First-principles data

At the DFT-PBEsol level, ordered SrSi$_{1.5}$Ge$_{0.5}$O$_{5}$ (P$\bar{1}$, no. 2) (remark: without LO-TO splitting) shows a highest-frequency Γ mode without LO–TO splitting of 946 cm^-1.

At the DFT-PBEsol level, CuZr$_{2}$Sc$_{2}$ (I4/mmm, no. 139) shows a lowest zone-center optical phonon frequency (negative if imaginary) of 80.01 cm^-1, a ρ$_{ab}$ (phonon-limited, 300 K) of 70.50 μΩ·cm, a c-axis resistivity due to electron-phonon scattering at 300 K of 118.7 μΩ·cm, an EPC constant λ of 1.024 and a mean free path l$_{e}$ of conduction electrons at 300 K of 1.626 nm.

According to DFT-PBEsol, SnCoF$_{6}$ (R$\bar{3}$, no. 148) (remark: without LO-TO splitting) has a highest-frequency Γ mode without LO–TO splitting of 548 cm^-1.

According to DFT-PBEsol, Hg2Zn3S4Se (Imm2) has a bulk modulus B of 68 GPa.

At the DFT-r2SCAN level, full-Heusler AlFe$_{2}$Ta (Fm$\bar{3}$m, no. 225) (at 16 GPa) shows a lowest zone-center optical phonon frequency (negative if imaginary) of 247.7 cm^-1, a directionally averaged lattice thermal conductivity κ$_{L}$ at 300 K of 47.86 W m-1 K-1 and an isotopically pure lattice thermal conductivity κ$_{pure}$ at 300 K, averaged over x, y and z of 48.45 W m-1 K-1.

At the PET-OMAD-S (machine-learned potential) level, Ba2SrS3 (P-3m1) shows a VRH shear modulus G of 25.82 GPa, an E$_{VRH}$ of 65.42 GPa, a C$_{11}$ of 78.37 GPa, a C$_{12}$ of 26.42 GPa, a C$_{13}$ of 34.80 GPa and a C$_{33}$ of 72.16 GPa.

According to optPBE-vdW, Sb4Se3 (R-3m) (+2% uniaxial strain along [1-100]) has an E(ε) − E(0) of 1.887 meV/atom and a uniaxial tensile stress (negative in compression) of 1.029 GPa.

According to PBEsol+D3(BJ), ordered Mg$_{0.5}$Cd$_{0.5}$SiSb$_{2}$ (I$\bar{4}$, no. 82) has a volume per atom of 28.9 Å3/atom.